Calculated properties

When KInMo2O8 (P-3m1) is calculated with DFT-PBEsol, the electron effective mass is 2.74 m_e.

We ran DFT-PBEsol on PbAg2GeO4 (I222) and found that its electron effective mass is 0.74 m_e.

When ZrS3 (Cmcm) (+1% uniaxial strain along [001]) is calculated with HSE06+D3, the electron effective mass is 0.72 m_e.

When CGa4Cl6O (R3m) (under an applied pressure of 1 GPa) is calculated with rMS-RPBEl (remark: doubtful), the electron effective mass is 1.24 m_e.

When NaLiTiTeO6 (R3) is calculated with WC (remark: doubtful), the electron effective mass is 1.11 m_e.

When Sr2NiWO6 (I4/m) (+2% uniaxial strain along [001]) is calculated with mBJ (remark: doubtful), the electron effective mass is 1.93 m_e.

When Cu2CdSiTe3S (Pc) is calculated with DFT-PBEsol, the electron effective mass is 0.09 m_e.

We ran DFT (r2SCAN) on Ba2GaO3Br (P4/nmm) (under an applied pressure of 3 GPa) and found that its electron effective mass is 0.38 m_e.

We ran LAK on Mg8SeTe7 (Pmm2) and found that its electron effective mass is 0.25 m_e.

When O1-NiO2 (P-3m1) (+1.6% uniaxial strain along [1-100], other dimensions held) is calculated with rVV10 (remark: doubtful: it relaxed to a cell whose proportions differ from the given one's by over 8%), the electron effective mass is 0.75 m_e.

We ran DFT-PBEsol on K3BBi2 (C2/c) and found that its electron effective mass is 0.40 m_e.

We ran revTPSS on BaZrTi2O7 (C2) and found that its electron effective mass is 2.19 m_e.

When K2Li2HfSe4 (C2/m) is calculated with hybrid DFT (HSE06) (remark: doubtful), the electron effective mass is 0.46 m_e.

When SiBr4 (I-43m) (at 0.5 GPa) is calculated with HSE06+D3, the electron effective mass is 1.08 m_e.

When C4Br4S3 (P-1) (under biaxial strain of -0.75% in the (010) plane) is calculated with r²SCAN+D3(BJ)-ATM, the electron effective mass is 1.43 m_e.

When Zn2In2N2SO (Pm) is calculated with hybrid DFT (HSE06), the electron effective mass is 0.13 m_e.